Simulation summary

Within Meep, on r2SCAN, YIr2P [Pnma] is found to have a wire-grid extinction ratio (ER) at λ = 365 nm of 28.9 dB and a transmittance of the wire-grid polariser at a wavelength of 365 nm of 65 %.

Within Meep, on r2SCAN, HgTh2N2 [I4/mmm, No. 139] is found to have a wire-grid extinction ratio (ER) at λ = 365 nm of 17.3 dB and a transmittance of the wire-grid polariser at a wavelength of 365 nm of 71 %.

Within Meep, on r2SCAN, Pt2In [I4_1/amd, No. 141] is found to have a wire-grid extinction ratio (ER) at λ = 365 nm of 24.4 dB and a transmittance of the wire-grid polariser at a wavelength of 365 nm of 65 %.

Within Meep, on r2SCAN, Heusler Co2FeGe [Fm-3m, No. 225] is found to have a wire-grid extinction ratio (ER) at λ = 365 nm of 30.1 dB and a transmittance of the wire-grid polariser at a wavelength of 365 nm of 66 %.

Within Meep, on r2SCAN, ZrTi4C5 [C2/m, No. 12] is found to have a wire-grid extinction ratio (ER) at λ = 365 nm of 32.5 dB and a transmittance of the wire-grid polariser at a wavelength of 365 nm of 65 %.

Hf4CN3 [R-3m, No. 166] was studied in Meep, on r2SCAN, where its wire-grid extinction ratio (ER) at λ = 365 nm equals 5.8 dB and its transmittance of the wire-grid polariser at a wavelength of 365 nm equals 65 %.

Ti2VO4 [Fdd2] was studied in Meep, on r2SCAN+U with the gap of HSE06, where its wire-grid extinction ratio (ER) at λ = 365 nm equals 9.6 dB and its transmittance of the wire-grid polariser at a wavelength of 365 nm equals 73 %.

terbium monosulfide [Fm-3m, No. 225] was studied in Meep, on r2SCAN, where its wire-grid extinction ratio (ER) at λ = 365 nm equals 1.5 dB and its transmittance of the wire-grid polariser at a wavelength of 365 nm equals 59 %.

Within Meep, on r2SCAN with the gap of G0W0@r2SCAN, vysotskite (palladium(II) sulfide) [P4_2/m, No. 84] (gap: G0W0, wavelength: 365, period: 100, width: 30, height: 150) is found to have a wire-grid extinction ratio (ER) at λ = 365 nm of 34.5 dB and a transmittance of the wire-grid polariser at a wavelength of 365 nm of 64 %.

BaAu10Pb [Pmmm, No. 47] was studied in Meep, on r2SCAN, where its wire-grid extinction ratio (ER) at λ = 365 nm equals 21.1 dB and its transmittance of the wire-grid polariser at a wavelength of 365 nm equals 64 %.

Within Meep, on r2SCAN+D4, Bi2TeSe5 [Cmcm, No. 63] is found to have a wire-grid extinction ratio (ER) at λ = 365 nm of 26.6 dB and a transmittance of the wire-grid polariser at a wavelength of 365 nm of 65 %.

In2SbAs [I-42d, No. 122] was studied in Meep, on r2SCAN+rVV10 with the gap of HSE06, where its wire-grid extinction ratio (ER) at λ = 365 nm equals 25.5 dB and its transmittance of the wire-grid polariser at a wavelength of 365 nm equals 67 %.